Calculated properties

With r2SCAN+D3(BJ), we obtain for C4H12CdI2N4O4 (Fdd2) a computed minimum vertical band gap of 4.103 eV.
With PBEsol, we obtain for Cd2Zn3S3Se2 (#160) (under uniaxial strain of +2.4% in the [0001] direction, other dimensions fixed) an E(ε) − E(0) of 4.300 meV per atom and an axial stress under uniaxial loading (tensile positive) of 2.748 GPa.
Calculations on CoPt3Ni2Ta3 (#44) with PBEsol (remark: doubtful: the cell isn't fully relaxed) yield a DOS within ~0.2 eV of E_F of 1.157 states/eV per atom and a maximum site-projected spin moment of 0.000 μB.
With SevenNet-l3i5 (machine-learned potential), we obtain for Ge4SSeTe2 (#123) a lowest optical-branch frequency at the BZ center (negative for an imaginary mode) of -144.5 cm⁻¹.